First-principles data

Calculations on the $\mathrm{Li_{Si}}^{0}$ defect in α-LiSiNO (32-atom cell, from the pure elements) with DFT (PBE) yield a defect formation energy of 8.47 eV.

With DFT (PBEsol), we obtain for the $\mathrm{O_{i}}^{0}$ defect in rock-salt titanium nitride in #225 (32-atom cell, Ti-rich) a defect formation energy of 2.40 eV.

With DFT (PBE), we obtain for a neutral In-on-Al antisite (site 2 of 2) in InAl3P4 in I-42m (32-atom cell, from the pure elements) (remark: doubtful: it includes the strain energy of another functional's geometry) a defect formation energy of 1.14 eV.

With DFT (PBE), we obtain for the $\mathrm{V_{Ta}}^{0}$ defect in barium aluminum tantalate in #123 (40-atom cell, from the pure elements) a defect formation energy of 14.58 eV.

With PET-MAD-S 1.6 (machine-learned potential), we obtain for the $\mathrm{V_{Hf}}^{0}$ defect in HfZrCN in #123 (32-atom cell, from the pure elements) a defect formation energy of 4.22 eV.

Calculations on the $\mathrm{Ca_{i}}^{0}$ defect in CaSbAsO$_{6}$ in #149 (27-atom cell, from the pure elements) with DFT (PBEsol) yield a defect formation energy of -0.70 eV.

Calculations on a neutral Ru-on-Al antisite in RuCuAl4 in P4/mmm (24-atom cell, from the pure elements) with DFT (PBEsol) yield a defect formation energy of 0.82 eV.

Calculations on the $\mathrm{C_{i}}^{0}$ defect in SnSi$_{5}$C$_{6}$ in #156 (36-atom cell, from the pure elements) with DFT-LDA (remark: doubtful: it includes the strain energy of another functional's geometry) yield a defect formation energy of 5.08 eV.

Calculations on the $\mathrm{P_{Sb}}^{0}$ defect in In$_{3}$P$_{2}$Sb in #156 (24-atom cell, from the pure elements) with DFT (PBE) (remark: doubtful: it includes the strain energy of another functional's geometry) yield a defect formation energy of -0.67 eV.

With PET-MAD-S 1.6 (machine-learned potential), we obtain for the $\mathrm{V_{S}}^{0}$ defect (site 2 of 7) in Nb$_{2}$W$_{2}$S$_{7}$Se in #6 (24-atom cell, from the pure elements) (remark: doubtful: it includes the strain energy of another functional's geometry) a defect formation energy of 3.57 eV.

With DFT (PBEsol), we obtain for the $\mathrm{Li_{i}}^{0}$ defect in CsYO$_{2}$ in #194 (32-atom cell, from the pure elements) a defect formation energy of 1.26 eV.

Calculations on the $\mathrm{V_{Si}}^{0}$ defect (site 2 of 2) in Be$_{4}$HfTi$_{3}$Si$_{4}$ in #10 (24-atom cell, from the pure elements) with DFT (PBEsol) yield a defect formation energy of 3.10 eV.

With r2SCAN meta-GGA, we obtain for the $\mathrm{V_{Te}}^{0}$ defect (site 4 of 4) in CdZnTe$_{2}$ in #1 (32-atom cell, from the pure elements) a defect formation energy of 2.82 eV.

Calculations on the $\mathrm{V_{Zn}}^{0}$ defect (site 1 of 6) in Zn$_{3}$S$_{2}$Se in #8 (36-atom cell, from the pure elements) with DFT (PBEsol) yield a defect formation energy of 3.76 eV.

Calculations on the $\mathrm{Bi_{Te}}^{0}$ defect (3-fold site) in GeBi$_{2}$Te$_{4}$ in #166 (28-atom cell, from the pure elements) with r2SCAN+rVV10 (remark: doubtful: it includes the strain energy of another functional's geometry) yield a defect formation energy of 0.85 eV.

With r2SCAN+D4, we obtain for the $\mathrm{Bi_{Te}}^{0}$ defect (site 3 of 4) in BiSb$_{3}$S$_{2}$Te$_{4}$ in #8 (30-atom cell, from the pure elements) a defect formation energy of 1.07 eV.

Calculations on the $\mathrm{V_{Ge}}^{0}$ defect in Si$_{4}$C$_{3}$Ge in #25 (32-atom cell, from the pure elements) with DFT-LDA (remark: doubtful: it includes the strain energy of another functional's geometry) yield a defect formation energy of 0.33 eV.

Calculations on the $\mathrm{Si_{Li}}^{0}$ defect (13-fold site) in Li$_{2}$Si in #166 (24-atom cell, Si-rich) with revPBE (remark: doubtful: it includes the strain energy of another functional's geometry) yield a defect formation energy of 0.51 eV.

Calculations on the $\mathrm{Ga_{i}}^{0}$ defect in InGaSSe in #187 (32-atom cell, from the pure elements) with SevenNet-l3i5+D3(BJ) (machine-learned potential) yield a defect formation energy of 0.24 eV.

With DFT (PBE), we obtain for the $\mathrm{V_{Ti}}^{0}$ defect (next to 2 C and 4 N) in Ti$_{4}$CN$_{3}$ in #221 (32-atom cell, from the pure elements) (remark: doubtful: it includes the strain energy of another functional's geometry) a defect formation energy of 4.59 eV.

With DFT (PBEsol), we obtain for a neutral O interstitial in alpha-Ga4GeO8 in C2/m (26-atom cell, from the pure elements) (remark: doubtful: it includes the strain energy of another functional's geometry) a defect formation energy of 1.77 eV.

With DFT-LDA, we obtain for the $\mathrm{V_{Si}}^{0}$ defect in beta-silicon nitride (28-atom cell, N-rich) (remark: doubtful: it includes the strain energy of another functional's geometry) a defect formation energy of 8.60 eV.

Calculations on a neutral Li interstitial in CuAu-I ordered InGaAs2 in P-4m2 (32-atom cell, from the pure elements) with DFT (PBEsol) (remark: doubtful) yield a defect formation energy of -0.10 eV.

Calculations on the $\mathrm{V_{Si}}^{0}$ defect (site 3 of 3) in Ge$_{5}$Si$_{3}$ in #156 (32-atom cell, Ge-rich) with rev-vdW-DF2 (remark: doubtful: it includes the strain energy of another functional's geometry) yield a defect formation energy of 2.01 eV.

Calculations on the $\mathrm{V_{Al}}^{0}$ defect in Ga$_{3}$AlP$_{4}$ in #25 (32-atom cell, from the pure elements) with DFT (PBEsol) yield a defect formation energy of 4.82 eV.

Calculations on the $\mathrm{B_{i}}^{0}$ defect in τ-Co$_{23}$B$_{6}$ (29-atom cell, Co-rich) with DFT (PBE) yield a defect formation energy of 0.87 eV.

Calculations on the $\mathrm{V_{Sc}}^{0}$ defect (site 2 of 2) in InGaSc$_{2}$N$_{4}$ in #156 (32-atom cell, from the pure elements) with MACE-MPA-0 (machine-learned potential) yield a defect formation energy of 7.21 eV.

Calculations on the $\mathrm{V_{C}}^{0}$ defect (next to 3 Ta and 3 W) in Ta$_{3}$WC$_{2}$ in #156 (24-atom cell, from the pure elements) with DFT (PBE) (remark: doubtful: it includes the strain energy of another functional's geometry) yield a defect formation energy of 2.39 eV.

With DFT (PBE), we obtain for the $\mathrm{Nb_{Cu}}^{0}$ defect in sulvanite copper niobium sulfide in #215 (32-atom cell, from the pure elements) (remark: doubtful: it includes the strain energy of another functional's geometry) a defect formation energy of 1.28 eV.

Calculations on the $\mathrm{Li_{i}}^{0}$ defect in GeSi$_{7}$ in #160 (32-atom cell, Si-rich) with PET-MAD-S 1.6 (machine-learned potential) yield a defect formation energy of -0.03 eV.

With rev-vdW-DF2, we obtain for the $\mathrm{Te_{Pt}}^{0}$ defect in PtMoSe$_{3}$Te in #156 (24-atom cell, from the pure elements) a defect formation energy of 0.56 eV.

Calculations on the $\mathrm{Re_{i}}^{0}$ defect in hcp rhenium in #194 (48-atom cell, from the pure elements) with r2SCAN meta-GGA (remark: doubtful) yield a defect formation energy of 6.63 eV.